Simulation summary

| Formula | Symmetry | Case | Theory | Remark | Isotropic HFCC of titanium-47 [MHz] | Anisotropic HFCC b(⁴⁷Ti) in A∥ = A_iso + 2b [MHz] | ⁴⁷Ti quadrupolar coupling constant [MHz] | net spin within the atom's Voronoi cell [electrons] |
|---|---|---|---|---|---|---|---|---|
| anatase TiO₂ | I4₁/amd | N substituting for O (N_O), charge +2, spin 1/2, about Cs symmetry, nucleus: Ti with 5 O at 1.84 to 2.09 Å and 1 N at 1.97 Å, 1.97 Å from the atom with the most spin | DD-PBE0 on HSE06 geometries | this charge is never the stable one | 3.81 | 0.21 | 32.0 | -0.020 |